Crystal & Symmetry & Functional & Result \\
\hline
K$_2$TlAs & P2$_1$/m, monoclinic & r2SCAN+rVV10 & electron mass (at 12° from a) 0.27 m_e; electron mass (along b) 0.41 m_e; electron mass (at 12° from the normal to the ab plane) 0.68 m_e \\
K2BrCl8 & P-1 & r2SCAN+rVV10 & electron mass (at 2° from a) 2.3 m_e; electron mass (at 17° from the normal to the ab plane) 20 m_e; electron mass (at 17° from b) 30 m_e \\